According to r²SCAN, Ca2CN [C2/m] has an optical dielectric constant calculated with r2SCAN of 4.71.